Simulation summary

According to DFT-LDA, the (010) surface plane of TaRh6Pt5 (space group Cmmm, No. 65) (11.6 Å slab) has a WF of 5.30 eV. According to HISS, the (110) surface plane of Y2IrIn (space group P4/mmm, No. 123) (4.9 Å slab) has a WF of 3.37 eV. According to r²SCAN, a (100) film of NbNi8 (about 11 Å thick ({110} on the underlying cubic axes)) (remark: doubtful) has a WF of 4.66 eV. At the HSE level, the (311) surface of Po (space group Pm-3m) (5.0 Å film) shows a WF of 4.95 eV. At the GGA-PBEsol level, the (11-20) surface of HfNbInC (space group P-3m1) (4.8 Å film) shows a WF of 3.88 eV. According to WC, the (100) surface plane of Ti2PtSi2 (space group P4/mbm, No. 127) (9.3 Å slab) has a WF of 3.73 eV. According to optPBE-vdW, a (110)-oriented film of LaCu2SnSb (~9 Å slab cut parallel to the {100} planes of the tetragonal parent structure) has a WF of 4.02 eV. At the GGA-PBEsol level, a (100)-oriented film of LaPtAuSi2 (around 11 Å in thickness, indices relative to the ordered structure's axes) shows a WF of 4.17 eV. According to r²SCAN, the (001) surface plane of HfFeGe (space group I4/mmm, No. 139) (19.7 Å slab) has a WF of 3.38 eV. At the GGA-PBEsol level, the (110) surface of Ti2TaMo3 (space group P4mm) (4.4 Å film) shows a WF of 4.54 eV. According to TM, the (101) surface plane of HfTa4Si3 (space group I4/mcm, No. 140) (11.3 Å slab) has a WF of 4.16 eV. According to GGA-PBEsol, the (11-20) surface plane of CoPd3Ni3 (space group R3m, No. 160) (3.9 Å slab) has a WF of 4.70 eV.